Calculated properties

crystal	symmetry	method	result
Hf3Au4Ge2	P-62m	DFT (r2SCAN)	states at Fermi level with spin-orbit coupling 0.29 per eV per atom
V(SH)S	P21/m	r2SCAN+rVV10	nearest neighbours (H–S) 1.37 Å; nearest neighbours (V–S) 2.29 Å
MgGeP2	P-4m2	r2SCAN shifted to the HSE06 gap	refractive index at long wavelengths 2.91; electronic permittivity 8.47; refractive index at 589 nm 3.07; birefringence at long wavelengths 0.024; birefringence at 589 nm 0.273; onset of direct absorption at 1 per μm 1.17 eV
YFeRh4Ga2	P4/mmm	DFT (r2SCAN)	mean Bader basin volume (Y) 12.5 Å³; mean Bader basin volume (Fe) 10.3 Å³; mean Bader basin volume (Rh) 17.7 Å³; mean Bader basin volume (Ga) 12.8 Å³
La2PtCu4Ga3	P-4m2	DFT (r2SCAN)	formation energy -0.50 eV per atom
BaPdPt2In4	R-3m	DFT (r2SCAN)	reflectance (450 nm) 35 %; reflectance (550 nm) 56 %; reflectance (633 nm) 68 %; reflectance (650 nm) 69 %
PtSnSe	Pca21	DFT (r2SCAN)	elastic constant (C44) 52.0 GPa; elastic constant (C55) 53.4 GPa; elastic constant (C66) 52.5 GPa
CaPb5Te6	C2/m	r2SCAN+rVV10	field gradient Vzz (Ca) 0.047 ×10²¹ V/m²; field gradient's asymmetry (Ca) 0.04; quadrupole coupling size (Ca) 0.046 MHz; highest NQR line (Ca) 0.010 MHz